At the HSE06 level, monoclinic Co4IrRu2Ti (space group C2/m, No. 12) shows a DOS within ~0.4 eV of EF of 0.679 states/eV per atom.
According to r2SCAN, the In_Al defect in tetragonal AlAg2BO4 (space group I-4, No. 82) (substitution level 1/4) has an a-axis lattice constant of 4.861 angstrom, a unit-cell edge length c of 7.602 angstrom, an average distance from the dopant site to its 4 nearest neighbors of 2.039 angstrom and a ΔV_atom/V_atom of 3.377 %.
At the WC level, the (110) surface of Ta5VMo4 (space group P4/mmm) (6.8 Å film) shows a calculated band gap of 0.0 eV.
At the PBEsol level, the (001) surface of tetragonal In2CuAu6 (space group P42/mnm, No. 136) (film 8.0 angstroms in thickness) shows a specific surface energy of 1.1 J m⁻².
At the LDA level, the (100) surface of monoclinic In2Au3Pd (space group C2/m, No. 12) (film 5.9 angstroms in thickness) (remark: doubtful: the k-mesh, or the interpolation on it, may be too coarse) shows an electron work function of 4.5 eV.
According to r2SCAN, K substituting for Sr (8-fold site) in Sr2B2S5 (space group P1) (1 in 8) has a substitution energy of 3.5 eV.
At the HSE06 level, a (100)-oriented film of Pt2MnZr (thickness of about 8 Å, with substitution of the outermost Mn by Fe) (remark: doubtful) shows an electron work function of 4.1 eV.
According to PET-OMAD-S (machine-learned potential), hexagonal AlZrHf (space group P63/mmc, No. 194) has an E_f of -0.3 eV per atom.
According to HSE06, the V_As^{0} defect (8-fold site) in tetragonal Zn4CsAs3 (space group P4/mmm, No. 123) (32-atom host supercell) has a calculated E_LUMO − E_HOMO of 0.000 eV.
At the HSE06 level, the (110) surface of cubic ZnCoIrZr (space group F-43m, No. 216) (film 8.7 angstroms in thickness) shows an electron work function of 4.2 eV.
At the LDA level, a neutral H interstitial in Ag9Cu3Sn4 (space group Pm) (32-atom cell, from the pure elements) (remark: doubtful: it includes the strain energy of another functional's geometry) shows a formation energy E_f of 0.2 eV.
At the vdW-DF3-opt1 level, a neutral Y-on-Ir antisite in SrYIr4 (space group F-43m) (24-atom cell) shows a DOS within ~0.4 eV of EF of 0.715 states/eV per atom.